Calculated properties

Task: estimate the TASK result for interstitial O near the interfaces of the Hf0.5Zr0.5O2/SiO2 stack on Si(001) (0.6 Å into the Si from interface 1, the upper (001) face of Si against SiO2, bonded to 2 Si at charge 0) (remark: one site in one model; shallow levels aren't counted; the defect moves or rebonds away from this site).
Answer: most stable charge state over the full Si bandgap 0.00 e

Task: estimate the r2SCAN result for O_i in the interfacial region of SiO2 on Si(111) (2.8 Å into the Si from interface 1, bonded to 2 Si at charge 0) (remark: one site in one model; shallow levels aren't counted).
Answer: most stable charge state over the full Si bandgap 0.00 e

Q: What does HISS give for interstitial O near the interfaces of the ZrO2/SiO2 stack on Si(001) (2.3 Å into the amorphous SiO2 from interface 3, the second interface of SiO2 with ZrO2, bonded to 1 O + 1 Si at charge 0) (remark: one site in one model; shallow levels aren't counted)?
A: The most stable charge state over the full Si bandgap is 0.00 e.

Task: estimate the HISS result for a regular Si atom (as a self-trapping site) near the interface of Si4O5N2 on Si(001) (1.8 Å deep in the a-Si4O5N2 layer measured from interface 1, bonded to 4 N) (remark: one site in one model; shallow levels aren't counted).
Answer: most stable charge state over the full Si bandgap 0.00 e

Q: What does r2SCAN give for a regular Si atom (as a self-trapping site) near the interface of HfO2/SiO2 on Si(001) (model 2) (in a-HfO2, 0.5 Å from interface 2, the first SiO2–HfO2 interface, 4-fold O-coordinated site) (remark: one site in one model; shallow levels aren't counted)?
A: The most stable charge state over the full Si bandgap is 0.00 e.

Task: estimate the HISS result for near-interface P_Si in the Si3N4/Si(001) system (1.2 angstroms inside the silicon from interface 1) (remark: one site in one model; shallow levels aren't counted).
Answer: most stable charge state over the full Si bandgap 1 e